First-principles data

Task: estimate the r2SCAN+rVV10 result for monoclinic C$_{4}$H$_{18}$Cl$_{3}$GdN$_{6}$O$_{8}$ (#15).
Answer: μ$_{0M}$ 0.20 T

Q: What does r2SCAN with spin–orbit coupling give for monoclinic In$_{3}$ThCl$_{7}$ (#8)?
A: The spin-splitting energy ΔE (VB) is 0.00 meV, the valence-band linear Rashba/Dresselhaus spin-splitting coefficient is 0.07 eV Å and the conduction-electron spin splitting is 12 meV.

Task: estimate the r2SCAN result for La2IrPtZn4 (Amm2).
Answer: elastic stiffness constant C$_{11}$ 93.9 GPa, elastic stiffness constant C$_{12}$ 103 GPa, elastic stiffness constant C$_{13}$ 46.0 GPa, elastic stiffness constant C$_{22}$ 132 GPa, elastic stiffness constant C$_{23}$ 63.1 GPa and elastic stiffness constant C$_{33}$ 122 GPa

Q: What does r2SCAN give for tetragonal Sr$_{2}$IrPd$_{3}$Ge$_{4}$ (#115)?
A: The E$_{f}$ is -0.69 eV/atom.